Calculated properties

We ran r2SCAN+rVV10//rev-vdW-DF2 on the reaction Ru(acac)3* → Ru(CH3C(O)CHC(CH2)O)(acac)2* + H* on Ru(0001) precovered with 12.6 Si per nm² (1.59 nm² cell, acac: acetylacetonate) (remark: the same calculation in rev-vdW-DF2 missed its lab check on clean surfaces' barriers; the layer has a lower arrangement that the search missed; the barrier may be far too high, as the path may not begin at the reactant's lowest pose; the surface itself rearranges; the layer rearranges into a lower form than its reference; the search may have missed a lower arrangement of the layer; only an estimate, as no saddle converged) and found that its transition-state level on the energy profile, with the gas-phase reactant as zero is -0.90 eV.
When the loss of one O atom from adsorbed CO2 to the Mo(110) surface, leaving CO* and O*, at a carbon precoverage of 5.3 atoms per nm² (slab cell with a surface area of 1.12 nm²) is calculated with r2SCAN+rVV10//rev-vdW-DF2 (remark: the same calculation in rev-vdW-DF2 missed its lab check on clean surfaces' barriers; the layer has a lower arrangement that the search missed; the surface itself rearranges; any barrier to entering the layer is left out), the transition-state level on the energy profile, with the gas-phase reactant as zero is -1.75 eV.
We ran optB88-vdW//rev-vdW-DF2 on the reaction CH3CH2OH* → CH2CH2OH* + H* on Rh(111) precovered with 6.0 Cl per nm² (1.01 nm² cell) (remark: the same calculation in rev-vdW-DF2 missed its lab check on clean surfaces' barriers; any barrier to entering the layer is left out) and found that its transition-state level on the energy profile, with the gas-phase reactant as zero is -0.03 eV.
When the reaction Cu(dmap)2* → Cu(dmap)* + dmap* on Al-terminated θ-CuAl2(001) precovered with 3.8 CH3 per nm² (1.83 nm² cell, dmap: 1-dimethylamino-2-propoxide) is calculated with RPBE//rev-vdW-DF2 (remark: the saddle has no imaginary mode on a rigid slab; the surface itself rearranges; the layer rearranges into a higher form than its reference, and a lower one may exist; the search may have missed a lower arrangement of the layer), the transition-state level on the energy profile, with the gas-phase reactant as zero is -1.46 eV.
We ran rev-vdW-DF2 on the loss of one H atom from adsorbed NH3 to the Ir(111) surface, leaving NH2* and H*, at a fluorine precoverage of 13.6 atoms per nm² (slab cell with a surface area of 1.03 nm²) (remark: this method missed its lab check on clean surfaces' barriers; any barrier to entering the layer is left out) and found that its transition-state level on the energy profile, with the gas-phase reactant as zero is -0.84 eV.
When HCN* → CH* + N* on Si-terminated tetragonal MoSi2(112) with 16.9 preadsorbed Si atoms/nm² (slab cell with a surface area of 1.24 nm²) is calculated with r2SCAN+rVV10//rev-vdW-DF2 (remark: the same calculation in rev-vdW-DF2 missed its lab check on clean surfaces' barriers; the layer has a lower arrangement that the search missed; the barrier may be too high, as the path starts above the reactants' lowest state; the surface itself rearranges; counts from the reactant's rearranged layer; the top may be too high, as its layer is in a higher form than the reactant's), the transition-state level on the energy profile, with the gas-phase reactant as zero is -0.74 eV and the transition-state energy relative to that on the clean surface, both referenced to the gas phase is -0.04 eV.
When the reaction Al(iPr-amd)I2* → Al(iPr-amd)I* + I* on Al/Co-terminated CoAl(110) (iPr-amd: N,N'-diisopropylacetamidinate) is calculated with RPBE//rev-vdW-DF2 (remark: the program warned about an electronic state), the transition-state level on the energy profile, with the gas-phase reactant as zero is -1.33 eV.